Simulation summary

transition-state theory on optB88-vdW//r²SCAN+rVV10 predicts that bis(ethylcyclopentadienyl)manganese adsorbed on clean TiN(100) (slab cell with a surface area of 1.16 nm²) (remark: not checked against measurements; crowded by its periodic images; the adsorbed molecule has a nearly broken bond; the gas's spin state is unsure) has an Arrhenius E_des for intact molecular desorption at 250 °C of 1.96 eV, a lg(k_des/s⁻¹), molecular desorption, T = 150 °C of -3.2, a lg(k_des/s⁻¹), molecular desorption, T = 250 °C of 1.3, a lg(k_des/s⁻¹), molecular desorption, T = 350 °C of 4.3 and a lg(k_des/s⁻¹), molecular desorption, T = 450 °C of 6.5. transition-state theory on r²SCAN+rVV10 gives the reaction HfCp(NMe2)3 → Hf(NMe2)3* + C5H5* (HfCp(NMe2)3 = (cyclopentadienyl)tris(dimethylamido)hafnium) on bare Cu(100) (1.01 nm² cell, gas at 10 Pa) (remark: this method missed its lab check on sticking probabilities; a higher saddle may lie on the way; crowded by its periodic images; the adsorbed molecule has a nearly broken bond; with estimated vibrations) an Arrhenius parameter E_a for the rate constant from the adsorbed state at 250 °C of 0.94 eV, a log10(ν / s⁻¹) of the reaction out of the adsorbed state at 250 °C of 10.8, a log10 of the rate constant from the adsorbed state in s⁻¹ at 250 °C of 1.8 and a log₁₀ of the forward reaction rate per surface site (s⁻¹) at 250 °C, back reaction ignored of 1.8. transition-state theory on r²SCAN+rVV10 predicts that HfCl4 adsorbed on a full inhibitor layer of trimethoxy(propyl)silane (bound by Si(nPr)(OMe)3 → SiC6H15O3* + ½ H2; 1.4 per nm²), less one molecule per cell, on bare Co(0001) surface (slab cell with a surface area of 1.47 nm²) (remark: not checked against measurements; the inhibitors move aside, over an unknown barrier; with estimated vibrations) has an Arrhenius E_des for intact molecular desorption at 250 °C of 2.29 eV, a log10 of the desorption prefactor of the molecularly adsorbed species in s⁻¹ at 250 °C of 17.5, a lg(k_des/s⁻¹), molecular desorption, T = 150 °C of -9.8, a lg(k_des/s⁻¹), molecular desorption, T = 250 °C of -4.6 and a lg(k_des/s⁻¹), molecular desorption, T = 350 °C of -1.0. transition-state theory on r²SCAN+rVV10 gives the reaction Mo(C6H6)* + H2 → MoH(C6H6)* + H* (with that H on an atom that held the fragment) on amorphous WO3 with 4.1 OH per nm² (a model of tungsten's native oxide), carrying the product of Mo(C6H6)2 → Mo(C6H6)* + C6H6 (1.46 nm² cell, gas at 10 Pa) (remark: not checked against measurements; a higher saddle may lie on the way; a lower path may exist; a spin crossing wasn't calculated; its electronic state is in doubt; one patch of a glass that a learned potential made; the precursor's own reaction is doubtful; the product can fall back, so it assumes a further step that takes 1 s; with estimated vibrations) a log10(r_net / s⁻¹) per site at 150 °C, competing reactions neglected of -15.0, a log10(r_net / s⁻¹) per site at 250 °C, competing reactions neglected of -13.9, a log10(r_net / s⁻¹) per site at 350 °C, competing reactions neglected of -13.2 and a log10(r_net / s⁻¹) per site at 450 °C, competing reactions neglected of -12.6. rev-vdW-DF2//r²SCAN+rVV10 gives the reaction [C6H6N]* + MoCl5 → Cl* + [C6H6N]MoCl4 at a full inhibitor layer of aniline (bound by aniline + OH* → C6H6N* + H2O; 3.3 per nm²) on OH-terminated hexagonal La2O3(0001) at a coverage of 10.0 OH nm⁻² (slab cell with a surface area of 1.20 nm²) (remark: not checked against measurements; from a constrained structure, not a true saddle; the adsorbed precursor is ionized, so this holds only at about one per cell; the constraint may raise the top; the slab has a lower form; the surface has many forms, and lower ones may exist) a barrier height measured from the adsorbed state of 0.34 eV. r²SCAN+rVV10 gives the reaction MoCp2H2 → MoH(C5H5)2* + H* (MoCp2H2 = bis(cyclopentadienyl)dihydridomolybdenum) at a full inhibitor layer of butanethiol (bound by BuSH → C4H9S* + ½ H2; 6.1 per nm²) on bare W(110) (1.48 nm² cell) (remark: not checked against measurements; from a constrained structure, not a true saddle; other bonds change too; the inhibitors move aside, over an unknown barrier) a ΔE‡ relative to the separated reactants of 6.84 eV, a barrier height measured from the adsorbed state of 7.20 eV and a ΔE_TS, inhibited minus uninhibited surface, each at its best site of 11.90 eV. r²SCAN+rVV10 gives tetrakis(dimethylamido)hafnium adsorbed on a full inhibitor layer of bis(dimethylamino)dimethylsilane (bound by SiMe2(NMe2)2 + H* → SiC4H12N* + C2H7N; 1.9 per nm²), less one molecule per cell, on disordered RuO2 layer on Ru(0001), with 3.8 OH per nm² (a model of ruthenium's native oxide) (1.57 nm² cell) (remark: one patch of a glass that a learned potential made) a shortest N–H distance between the molecule and the surface (N in the molecule, H in the surface) of 1.55 Å, a shortest Hf–O distance between the molecule and the surface (Hf in the molecule, O in the surface) of 2.13 Å, a height of the precursor Hf atom above the topmost heavy atom of the undisturbed layer of 0.3 Å and a sum of the Bader net atomic charges over the adsorbed molecule of 0.65 e. transition-state theory on rev-vdW-DF2//r²SCAN+rVV10 predicts that the reaction C4H9S* + H2 → BuSH + H* at a full inhibitor layer of butanethiol (bound by BuSH → C4H9S* + ½ H2; 5.4 per nm²) on bare Pt(111) surface (1.67 nm² surface unit cell, gas-phase pressure of 10 Pa) (remark: r2SCAN+rVV10 missed its lab check on layers' densities and losses; a lower path may exist; the reference surface relaxed to a lower form) has an Arrhenius parameter E_a for the rate constant from the adsorbed state at 250 °C of 0.76 eV, a log10 of the rate constant from the adsorbed state in s⁻¹ at 250 °C of 1.9, a lg(k_rev/s⁻¹), T = 250 °C of 11.5 and a log10 of the reaction probability at 250 °C of -9.5. transition-state theory on rev-vdW-DF2//r²SCAN+rVV10 predicts that the reaction Ru(EtCp)* + H2 → RuH(EtCp)* + H* (with that H on an atom that held the fragment) on methylated amorphous SiO2 (a model of SiOCH), with 2.8 Si-CH3 and 1.4 OH per nm², carrying the product of O-H* + Ru(EtCp)(NC4H4) → O-Ru(EtCp)* + pyrrole (1.45 nm² cell, gas at 10 Pa) (remark: not checked against measurements; one patch of a glass that a learned potential made; the product can fall back, so it assumes a further step that takes 1 s; the reference surface relaxed to a lower form; the slab may have a lower form) has a log10(r_net / s⁻¹) per site at 150 °C, competing reactions neglected of -17.6, a log10(r_net / s⁻¹) per site at 250 °C, competing reactions neglected of -16.2, a log10(r_net / s⁻¹) per site at 350 °C, competing reactions neglected of -15.3 and a log10(r_net / s⁻¹) per site at 450 °C, competing reactions neglected of -14.6. r²SCAN+rVV10 gives the reaction Si-H* + RuO4 → Si-(RuO4·H)* on hydrogen-passivated Si0.5Ge0.5(100)-(2×1) surface with a single H on every dimer atom (slab cell with a surface area of 1.22 nm²) (remark: this method missed its lab check on barriers; a lower, reacted state exists; one random arrangement of the alloy) a barrier height measured from the adsorbed state of 0.09 eV. transition-state theory on r²SCAN+rVV10 predicts that the reaction C6H18NSi2* + H2 → SiMe3(NHSiMe3) + H* at a full inhibitor layer of hexamethyldisilazane (bound by SiMe3(NHSiMe3) → Si2C6H18N* + ½ H2; 1.9 per nm²) on bare Ru(0001) surface (1.57 nm² surface unit cell, gas-phase pressure of 10 Pa) (remark: this method missed its lab check on layers' densities and losses; a barrierless path may exist; a higher saddle may lie on the way; the loss may only thin the layer) has a log10(r_net / s⁻¹) per site at 150 °C, competing reactions neglected of -3.2, a log10(r_net / s⁻¹) per site at 250 °C, competing reactions neglected of 0.4, a log10(r_net / s⁻¹) per site at 350 °C, competing reactions neglected of 2.1 and a log10(r_net / s⁻¹) per site at 450 °C, competing reactions neglected of 2.5. optB88-vdW//r²SCAN+rVV10 predicts that MoO2Cl2 adsorbed on a full inhibitor layer of aniline (bound by aniline → C6H6N* + ½ H2; 4.3 per nm²), less one molecule per cell, on clean NiAl(110) (slab cell with a surface area of 0.92 nm²) (remark: not checked against measurements) has an E_ads of the molecule (negative = bound) of -2.15 eV. transition-state theory on HSE06-D3(BJ)//r²SCAN+rVV10 gives the reaction PH2(tBu) → PH(tBu)* + H* (PH2(tBu) = (tert-butyl)phosphine) on Ge(100)-(2×1), with one H on each dimer atom (1.28 nm² cell, gas at 10 Pa) (remark: r2SCAN+rVV10 missed its lab check on sticking probabilities) an Arrhenius parameter E_a for the rate constant from the adsorbed state at 250 °C of 1.07 eV, a log10 of the rate constant from the adsorbed state in s⁻¹ at 250 °C of 1.6, a lg(k_rev/s⁻¹), T = 250 °C of 2.3 and a log₁₀ of the forward reaction rate per surface site (s⁻¹) at 250 °C, back reaction ignored of -6.7. rev-vdW-DF2//r²SCAN+rVV10 gives bis(ethylcyclopentadienyl)ruthenium adsorbed on a full inhibitor layer of bis(dimethylamino)dimethylsilane (bound by SiMe2(NMe2)2 + H* → SiC4H12N* + C2H7N; 2.0 per nm²) on amorphous MoO3, OH coverage 4.1 nm⁻² (native MoOx model) (slab cell with a surface area of 1.46 nm²) (remark: not checked against measurements; one patch of a glass that a learned potential made) an E_ads of the molecule (negative = bound) of -0.68 eV. ωB97M-V//r²SCAN+rVV10 gives the reaction [C6H5O]* + Ru(EtCp)2 → EtCp* + [C6H5O]Ru(EtCp) (Ru(EtCp)2 = bis(ethylcyclopentadienyl)ruthenium) at a full inhibitor layer of phenol (bound by phenol → C6H5O* + H*; 1.7 per nm²) on amorphous Si3N4 with 4.3 NH2 and 4.3 NH per nm² (1.16 nm² cell) (remark: not checked against measurements; from a constrained structure, not a true saddle; its edge-sharing tetrahedra may be unusually reactive; one patch of a glass that a learned potential made; the slab has a lower form) a ΔE‡ relative to the separated reactants of 4.76 eV and a barrier height measured from the adsorbed state of 5.96 eV. r²SCAN+rVV10 gives the reaction C2H5* → C2H4 + H* at a full inhibitor layer of iodoethane (bound by EtI → C2H5* + I*; 2.6 per nm²) on bare Mo(110) surface (slab cell with a surface area of 1.54 nm²) (remark: this method missed its lab check on layers' densities and losses) a kinetic barrier of 0.31 eV, a ΔE_r (products adsorbed on the surface) of -0.01 eV, a ΔE_rxn (separated products) of 1.22 eV and a desorption energy E_des of the gas-phase product of 1.23 eV. transition-state theory on optB88-vdW//r²SCAN+rVV10 gives bis(ethylbenzene)molybdenum adsorbed on Si(100) (2×1) reconstructed surface with every dimer atom capped by one Cl (1.18 nm² surface unit cell, gas-phase pressure of 10 Pa) (remark: not checked against measurements; a structure isn't fully relaxed; an electron probably moves on adsorption) a log10 θ_eq of the intact molecule at 250 °C, neglecting reactions of -2.3. transition-state theory on rev-vdW-DF2//r²SCAN+rVV10 gives the reaction Mo(CO)6 → Mo(CO)5* + CO at a full inhibitor layer of octylphosphonic acid (bound by OctPO3H2 → OctPO3H2*; 4.5 per nm²), less one molecule per cell, on amorphous Al2O3 with 7.2×10¹⁴ OH/cm² (1.11 nm² surface unit cell, gas-phase pressure of 10 Pa) (remark: not checked against measurements; a higher saddle may lie on the way; an unconfirmed saddle; one patch of a glass that a learned potential made; the reference layer relaxed to a lower form; the slab has a lower form; with estimated vibrations) a log10 of the rate constant from the adsorbed state in s⁻¹ at 250 °C of -12.7. optB88-vdW//r²SCAN+rVV10 gives the reaction O-H* + InMe3 → O-InMe2* + CH4 (InMe3 = trimethylindium) at a full inhibitor layer of aniline (bound by aniline + OH* → C6H6N* + H2O; 4.2 per nm²) on amorphous HfO2 with 6.7 OH per nm² (1.19 nm² cell) (remark: not checked against measurements; one patch of a glass that a learned potential made) a ΔE‡ relative to the separated reactants of 0.72 eV, a barrier height measured from the adsorbed state of 1.47 eV, a ΔE_TS, inhibited minus uninhibited surface, each at its best site of 1.46 eV, a ΔE, separated reactants → adsorbed products of -1.02 eV and an overall energy change of reaction from isolated reactants to isolated products of -1.53 eV. transition-state theory on rev-vdW-DF2//r²SCAN+rVV10 predicts that the reaction Ru(EtCp)2 → C14H17Ru* + H* (by C-H scission, on the surface's metal atoms; Ru(EtCp)2 = bis(ethylcyclopentadienyl)ruthenium) at a full inhibitor layer of (dimethylamino)trimethylsilane (bound by SiMe3(NMe2) → SiC5H14N* + ½ H2; 2.0 per nm²), less one molecule per cell, on bare tetragonal W2N(001) (β-Mo2N structure type) (1.46 nm² surface unit cell, gas-phase pressure of 10 Pa) (remark: not checked against measurements; an unconfirmed saddle; assumes that the H is carried off; its electronic state is in doubt; the slab has a lower form; with estimated vibrations) has a log10(r_net / s⁻¹) per site at 150 °C, competing reactions neglected of 3.2, a log10(r_net / s⁻¹) per site at 250 °C, competing reactions neglected of 2.1 and a log10(r_net / s⁻¹) per site at 350 °C, competing reactions neglected of 1.4. r²SCAN+rVV10 predicts that the reaction C2H5O* + H2O → EtOH + OH* at a full inhibitor layer of ethanol (bound by EtOH + OH* → C2H5O* + H2O; 4.7 per nm²) on amorphous Ta2O5 with 4.7×10¹⁴ OH/cm² (slab cell with a surface area of 1.27 nm²) (remark: this method missed its lab check on layers' densities and losses; one patch of a glass that a learned potential made; the slab has a lower form) has a barrier height measured from the adsorbed state of 0.67 eV, a ΔE‡ relative to the separated reactants of -0.03 eV, a ΔE, separated reactants → adsorbed products of -0.35 eV, an overall energy change of reaction from isolated reactants to isolated products of 0.33 eV and a desorption energy E_des of the gas-phase product of 0.68 eV. HSE06-D3(BJ)//r²SCAN+rVV10 predicts that the reaction O-H* + Hf(NMe2)4 → O-Hf(NMe2)3* + HNMe2 (Hf(NMe2)4 = tetrakis(dimethylamido)hafnium) at a full inhibitor layer of butylphosphonic acid (bound by BuPO3H2 → PC4H10O3* + H*; 2.8 per nm²), less one molecule per cell, on native cobalt oxide, modelled as wurtzite CoO(0001) with 5.7 bridging OH/nm² (slab cell with a surface area of 1.40 nm²) (remark: not checked against measurements; a product has no bond to the surface, and might desorb) has a ΔE, separated reactants → adsorbed products of -1.78 eV and an overall energy change of reaction from isolated reactants to isolated products of -1.28 eV. transition-state theory on r²SCAN+rVV10 (no better than guessing on published processes) predicts that the initial uptake of (benzene)(1,3-cyclohexadiene)ruthenium with no inhibitor on bare Ru(0001) versus amorphous Al2O3 with 7.2 OH per nm² (precursor at 10 Pa) (remark: this method missed its lab check on sticking probabilities; first steps on ideal surfaces, not a film's selectivity; one patch of a glass that a learned potential made; the limits are for a further step that takes 1 s or no time; the slab has a lower form; this approach missed its lab check on selectivity; uptake on Al2O3 may be too low; uptake on Ru(0001) may be too high) has an upper limit of log10 of the uptake rate on Ru(0001) over that on Al2O3 at 150 °C of 7.3, an upper limit of log10 of the uptake rate on Ru(0001) over that on Al2O3 at 250 °C of 9.6 and an upper limit of log10 of the uptake rate on Ru(0001) over that on Al2O3 at 350 °C of 11.2. transition-state theory on optB88-vdW//r²SCAN+rVV10 predicts that the reaction Hf(NMe2)4 → C8H23HfN4* + H* (by C-H scission; Hf(NMe2)4 = tetrakis(dimethylamido)hafnium) at a full inhibitor layer of aniline (bound by aniline → C6H6N* + H*; 3.6 per nm²), less one molecule per cell, on bare CoSi2(111), ending in a Si-Co-Si trilayer (1.10 nm² cell, gas at 10 Pa) (remark: not checked against measurements; an unconfirmed saddle; with estimated vibrations) has a log10 of the rate constant from the adsorbed state in s⁻¹ at 250 °C of -3.6. transition-state theory on optB88-vdW//r²SCAN+rVV10 predicts that HfCl4 adsorbed on a full inhibitor layer of aniline (bound by aniline + OH* → C6H6N* + H2O; 4.9 per nm²), less one molecule per cell, on ZnO(0001) (wurtzite, hydroxylated, bridging OH 5.6/nm²) (slab cell with a surface area of 1.44 nm²) (remark: not checked against measurements; the polar slab has an unscreened field; with estimated vibrations) has an Arrhenius E_des for intact molecular desorption at 250 °C of 0.60 eV, a lg(k_des/s⁻¹), molecular desorption, T = 150 °C of 9.3, a lg(k_des/s⁻¹), molecular desorption, T = 250 °C of 10.7 and a lg(k_des/s⁻¹), molecular desorption, T = 350 °C of 11.6. transition-state theory on optB88-vdW//r²SCAN+rVV10 (no better than guessing on published processes) gives the initial uptake of hydridodimethylaluminium with no inhibitor on clean TiN(100) vs. a-SiO2 with 4.1 OH/nm² (partial pressure of the precursor: 10 Pa) (remark: r2SCAN+rVV10 missed its lab check on sticking probabilities; first steps on ideal surfaces, not a film's selectivity; one patch of a glass that a learned potential made; the slab has a lower form; this approach missed its lab check on selectivity; uptake on TiN(100) may be too high) a log₁₀(r(TiN(100))/r(SiO2)), T = 150 °C of 0.0 and a log₁₀(r(TiN(100))/r(SiO2)), T = 250 °C of 0.0.